Computed values

layered hexagonal (held flat) AlN with Li on 2.08% of the cation sites and Hf on 4.17% of the cation sites, stress-free, one quasi-random Al45Hf2LiN48 cell / r2SCAN+rVV10 / mean Bader charge of Al: 2.53 e / mean Bader charge of Hf: 2.35 e / mean Bader charge of Li: 0.87 e / mean Bader charge of N: -2.48 e
zb AlN with 4.17% anion substitution by P, Al48P2N46 supercell, cell shape and volume relaxed to zero stress / r2SCAN+rVV10 / mean Bader charge of Al: 2.48 e / mean Bader charge of N: -2.49 e / mean Bader charge of P: -2.35 e
Ga-Lu codoped zincblende AlN with 16.7% and 16.7% of the cations replaced, respectively, 0 GPa, Al32Ga8Lu8N48 quasirandom supercell, single configuration / r2SCAN+rVV10 / mean Bader charge of Al: 2.49 e / mean Bader charge of Lu: 1.91 e / mean Bader charge of Ga: 1.60 e / mean Bader charge of N: -2.24 e
Be-Si codoped zincblende AlN with 25% and 25% of the cations replaced, respectively, 0 GPa, Al24Be12Si12N48 quasirandom supercell, single configuration / r2SCAN+rVV10 / mean Bader charge of Al: 2.50 e / mean Bader charge of Si: 3.15 e / mean Bader charge of Be: 1.73 e / mean Bader charge of N: -2.47 e
vacancy-compensated Hf-doped AlN in the layered hexagonal phase, kept flat, with 6.25% Hf and 2.08% vacancies per cation site, εxx = εyy = +1% referred to the wurtzite phase's (0001) plane, one SQS realization, Al44Hf3N48 / r2SCAN+rVV10 / mean Bader charge of Al: 2.52 e / mean Bader charge of Hf: 2.34 e / mean Bader charge of N: -2.46 e
monoclinic (P21/c) ZrO2 with Al on 6.25% of the cation sites and H on 3.12% of the anion sites, stress-free, one quasi-random Zr30Al2O62H2 cell / r2SCAN+rVV10 / mean Bader charge of Al: 2.59 e / mean Bader charge of Zr: 2.67 e / mean Bader charge of O: -1.36 e / mean Bader charge of H: -0.60 e
(Li, P) co-doped layered hexagonal AlN with 16.7% Li and 16.7% P on the cation sites, layers held flat, 0 GPa, Al32Li8P8N48 quasirandom supercell, single configuration / r2SCAN+rVV10 / mean Bader charge of Al: 2.52 e / mean Bader charge of Li: 0.87 e / mean Bader charge of P: 3.36 e / mean Bader charge of N: -2.38 e
layered hexagonal (held flat) AlN with Zn on 8.33% of the cation sites and Hf on 8.33% of the cation sites, clamped to the wurtzite phase's (0001) plane at +2% biaxial strain, one quasi-random Al40Zn4Hf4N48 cell / r2SCAN+rVV10 / mean Bader charge of Al: 2.52 e / mean Bader charge of Zn: 1.13 e / mean Bader charge of Hf: 2.34 e / mean Bader charge of N: -2.39 e